Computed values

MACE-MPA-0 (machine-learned potential) run on Ta6W5Co in Immm finished: lowest q = 0 optical phonon frequency ν_opt (minus sign if imaginary) = 103.4 1/cm